First-principles data

NaZnI3 [C2/m] was studied in r²SCAN+rVV10, where its average distance from the Na site to its 3 nearest neighbors equals 3.254 Å.